First-principles data

When RuIn₃ (space group Pnma) is calculated with vdW-DF2, the computed energy gap is 0.00 eV.
We ran DFT (LDA) on a (100)-oriented surface of RhNi (space group I4₁/amd) (film thickness 3.6 Å) and found that its density of electronic states g(E) within roughly 0.2 eV on either side of the Fermi level is 2.274 states/eV per atom, its near-E_F spin polarization is -17.31 % and its maximum spin magnetic moment on a single atom is 0.332 μ_B.